AlIr3V2 [P4/mmm] was studied in SevenNet-l3i5 (machine-learned potential), where its bulk modulus equals 233 GPa.